* monoclinic ZrO2 (space group P21/c), Bi on Zr's site, charge +1, atom: Bi with 7 O at 2.08 to 2.33 Å, part of the defect: HSE06 ΔSCF on r2SCAN geometries (remark: such values missed their lab check, which had only other elements; the frozen core may make Bi's shifts too large) core-level Bi 4f binding-energy shift (relative to Bi on Zr's site at charge -1) 1.53 eV